Calculated properties

* splitting of adsorbed H$_2$ into 2 hydrogen adatoms on the (211) surface of iridium precovered with 2.2 ethylcyclopentadienyl ligands per square nanometer, cell cross-section 1.82 nm^2: RPBE//rev-vdW-DF2 (remark: any barrier to entering the layer is left out; the saddle is mainly another motion than the bond's breaking) apparent activation energy relative to the gas-phase reactant 0.26 eV
* non-crystalline In–Ga–Zn oxide with [In]:[Ga]:[Zn] = 3:1:2, O atom (bonded to 3 In and 1 Zn; 3.19 Å from the defect) at an O vacancy with one H 3.3 Å away (charge -1; as H on metal; the missing O was bonded to 3 In and 1 Zn; the metals nearest to the vacant site are In at 1.7 Å, In at 2.1 Å, In at 2.5 Å, In at 2.7 Å and Zn at 3.7 Å): HSE06 on r²SCAN geometries (remark: such values missed their lab check; a learned potential made the glass; it may ionize in a larger cell; metals trap two of the electrons, and in HSE06 such forms are almost never as stable as charge +1) nuclear quadrupole coupling constant C_Q of ¹⁷O 2.44 MHz
* rs-Al$_{0.75}$Sc$_{0.25}$N with 8.33 cation% Zn and 8.33 cation% Hf, fully relaxed Al$_{28}$Sc$_{12}$Hf$_4$Zn$_4$N$_{48}$ supercell, one special quasi-random structure: r²SCAN+rVV10 crystal volume per cation-sublattice site 19.11 Å^3
* Si(100)-(2×1), with one Cl on each dimer atom, C atom (in CH2O; bonded to 2 H and O, and to Si of the surface) of reacted HCHO (inserted into a surface Si-Si bond), coverage 0.85 per nm²: HSE06 ΔSCF on r²SCAN+rVV10 geometries (remark: not checked against measurements; other products may be lower) C 1s binding energy shift relative to C bonded to 2 H and O in gas-phase HCHO -3.67 eV
* amorphous In-Zn oxide (In:Zn = 1:2), Zn atom (with a share of the trapped electrons; neighbours O at 1.94, 1.95 and 2.00 Å; nearest metal In at 2.61 Å; 3.31 Å from the defect) at interstitial H (charge -1; as a hydroxyl; nearest metals In at 2.5 Å, In at 2.6 Å, In at 2.8 Å, In at 2.9 Å and In at 3.3 Å): HSE06 on r²SCAN geometries (remark: such values missed their lab check; a learned potential made the glass; metals trap two of the electrons, and in HSE06 such forms are almost never as stable as charge +1; includes a lasting rearrangement of the glass) zinc-67 quadrupolar coupling C_Q 11.5 MHz, η$_Q$ 0.41
* nitrogen-vacancy–hydrogen complex near the interface of Si$_3$N$_4$-capped polar GaN, interface 1 (Si$_3$N$_4$ on Ga-polar GaN(0001)), 3.9 Å into the GaN: HSE06 hybrid DFT (remark: one site in one model) net spin polarization N↑ − N↓ in charge state +1 1 μ_B, minimum bond length at the H atom (H–Ga bond), charge state +1 1.683 Å, IAO charge of the H atom, charge state +1 -0.14 e, Hirshfeld spin on the main spin-bearing atom, Ga, q = +1 0.23 μ_B
* hexagonal gallium(III) nitride, boron replacing gallium neighboring calcium replacing gallium, lowest formation energy configuration for each q: HSE06 hybrid DFT (remark: not checked against measurements) ΔE^f (q = 0, hydrostatic, ΔV/V$_0$ = -1.5%) 91 meV, ΔE^f (q = 0, hydrostatic, ΔV/V$_0$ = +1.5%) -97 meV, formation energy at -2% (001) biaxial strain relative to the unstrained crystal, q = 0 267 meV, formation energy at +2% (001) biaxial strain relative to the unstrained crystal, q = 0 -379 meV, formation energy at -1% strain under [100] uniaxial stress relative to the unstrained crystal, charge state 0, energetically most favourable orientation -39 meV, formation energy at +1% strain under [100] uniaxial stress relative to the unstrained crystal, charge state 0, energetically most favourable orientation -108 meV
* amorphous In-Ga oxide (In:Ga = 1:2), O atom (bonded to 2 In and 1 Ga; 2.92 Å from the defect) at an O vacancy holding two H (charge 0; as two H on metals; the missing O was bonded to 3 Ga; nearest metals Ga at 1.9 Å, Ga at 2.3 Å, Ga at 2.7 Å, Ga at 3.0 Å and Ga at 3.3 Å): r2SCAN meta-GGA (remark: not checked against measurements; a learned potential made the glass; includes a lasting rearrangement of the glass; with the core hole its sign may differ) O 1s binding energy shift in the initial-state approximation, relative to the O mean in the pristine film -0.29 eV, ΔE$_B$(O 1s, initial state) with respect to the same site in the defect-free cell -0.28 eV
* a free-standing (011) film of 4 cation layers cut from polar orthorhombic (Pca21) HfO2, polar axis c, 1×2 cell, with 1 × (O²⁻ added on the positive face and O²⁻ taken off on the negative face) per 74 Å² cell, faces named by its polarization as cut: one-shot HSE06 on r²SCAN+rVV10 orbitals and geometries (remark: not checked against measurements; the film left that phase as it relaxed, and what it became depends on the search; the bare film is only metastable) formation energy per surface charge pair, referenced to the bare film (negative values are favorable) -2.711 eV
* bare Pd(111), C atom (bonded to H and 2 C, and to Pd of the surface; one of 3 alike) of intact adsorbed pyridine, coverage 0.95 per nm²: PBEsol ΔSCF on r²SCAN+rVV10 geometries (remark: not checked against measurements) core-level C 1s binding-energy shift (relative to C bonded to H and 2 C in gaseous pyridine, a mean over 3 such atoms, after adding the adsorbate-free surface's work function) -1.22 eV
* monoclinic zirconium dioxide (P2$_1$/c), aluminum replacing zirconium neighboring hafnium replacing zirconium, charge 0, spin 1/2, about C1 symmetry, nucleus: O with 1 Al at 2.11 Å and 2 Zr at 2.32 to 2.33 Å, with the most spin: HSE06 hybrid DFT (remark: a lower, rearranged state exists) Fermi contact hyperfine coupling a$_{iso}$ of ¹⁷O -49.1 MHz, axial component of the ¹⁷O hyperfine tensor, (A∥ − A$_{iso}$)/2 -130 MHz, oxygen-17 quadrupole coupling constant (QCC) -14.7 MHz, quadrupolar asymmetry parameter η$_Q$ 0.26, spin density integrated over the atom's Voronoi cell 0.894 electrons, PAW-sphere s spin population of the atom 0.013 electrons
* B4 zinc(II) oxide, lithium replacing zinc neighboring lithium in an interstitial position, charge 0, Cs symmetry, local vibrational mode: the 8th highest of 8, in a phonon gap: r2SCAN meta-GGA (remark: the structure may be metastable in r2SCAN) mode kinetic energy fraction on the defect Li with the shorter nearest-neighbor Li–O distance 0.14, mode KE fraction on one Zn at 2.56 Å from defect Li (max. of 4 values) 0.10, fraction of the mode's kinetic energy on a Zn atom 2.56 Å from the defect's Li atom (2nd largest fraction among 4 such atoms) 0.09, E$_{kin}$(atom)/E$_{kin}$(mode) for the defect Li farther from its nearest O 0.08, kinetic energy fraction of the mode localised on the 3rd largest contributor of the 4 Zn neighbours at 2.56 Å from the defect Li 0.05, 4th largest fractional contribution to the mode kinetic energy among the 4 Zn neighbours 2.56 Å away from the Li of the defect 0.05